DFT results

BaSrPbRuO6 (#216) by HSE06 (remark: not the ground state) → lowest zone-centre optic mode frequency (negative when imaginary) -154.3 1/cm
Co6AlGaSi4 (#191) by PBEsol → lowest zone-centre optic mode frequency (negative when imaginary) 86.75 1/cm
CaRhFeP2 (I-4m2) by PBEsol → lowest zone-centre optic mode frequency (negative when imaginary) 168.4 1/cm
TiAuNiGa (F-43m) by vdW-DF3-opt1 → lowest zone-centre optic mode frequency (negative when imaginary) 68.41 1/cm
C20H16Cl4Cu4As4 (#2) by HSE06+D3(BJ) → lowest zone-centre optic mode frequency (negative when imaginary) 26.30 1/cm
Cd2PtSn (#36) by MACE-MPA-0 (machine-learned potential) → lowest zone-centre optic mode frequency (negative when imaginary) 42.90 1/cm
Au7Cu (#69) by PET-OMat-S (machine-learned potential) → lowest zone-centre optic mode frequency (negative when imaginary) 30.11 1/cm
lanthanum disilicide (#141), at the lattice parameters of CmSi2 by r2SCAN → lowest zone-centre optic mode frequency (negative when imaginary) 130.2 1/cm
Ni3Mn3Ga2 (#47) by r2SCAN (remark: not the ground state; doubtful) → lowest zone-centre optic mode frequency (negative when imaginary) 132.7 1/cm
In2O2Te (#139) by r2SCAN → lowest zone-centre optic mode frequency (negative when imaginary) -58.04 1/cm
SrMoFeP2 (#119) by PET-OMat-S (machine-learned potential) → lowest zone-centre optic mode frequency (negative when imaginary) 98.14 1/cm
C8H12N4 (P-1), at 1 GPa by HSE06+D3(BJ) → lowest zone-centre optic mode frequency (negative when imaginary) 81.99 1/cm
TiNbPt3Al3 (#25) by PET-OMat-S (machine-learned potential) → lowest zone-centre optic mode frequency (negative when imaginary) -61.39 1/cm
LiYbTe2 (#166) by BEEF-vdW → lowest zone-centre optic mode frequency (negative when imaginary) -202.9 1/cm
MgCdZnSe3 (#44) by r2SCAN → lowest zone-centre optic mode frequency (negative when imaginary) 47.33 1/cm
Cu9Cd2Ge (#123) by MACE-MPA-0 (machine-learned potential) → lowest zone-centre optic mode frequency (negative when imaginary) 68.43 1/cm
CoCrRhSe4 (#8) by PET-OMat-S (machine-learned potential) → lowest zone-centre optic mode frequency (negative when imaginary) 70.30 1/cm
La4RhLi3 (#25) by r2SCAN → lowest zone-centre optic mode frequency (negative when imaginary) 24.11 1/cm
CdHg3Zn3Te7 (R3m) by Stillinger-Weber (force field) → lowest zone-centre optic mode frequency (negative when imaginary) 17.24 1/cm
La6C2InSb (#225) by MACE-MPA-0 (machine-learned potential) → lowest zone-centre optic mode frequency (negative when imaginary) -90.98 1/cm
CsUO3Br (#11), uniaxial [010] strain of +1% by PBEsol → lowest zone-centre optic mode frequency (negative when imaginary) 27.63 1/cm, ⟨ε∞⟩ 3.818, long-wavelength index of refraction (isotropic average) 1.954
Cs2Rb2Cu2PAs (#6) by PET-OMat-S (machine-learned potential) → lowest zone-centre optic mode frequency (negative when imaginary) 27.46 1/cm
Ba6Zn2AgIn3 (#71) by PET-OMat-S (machine-learned potential) → lowest zone-centre optic mode frequency (negative when imaginary) 26.95 1/cm
NaF2H (#166) by PBEsol → lowest zone-centre optic mode frequency (negative when imaginary) 154.9 1/cm, ⟨ε∞⟩ 1.728, long-wavelength index of refraction (isotropic average) 1.314, Δn (ne − no) 0.075; vs lab value: refractive index 1.26 (at 589 nm, middle principal value)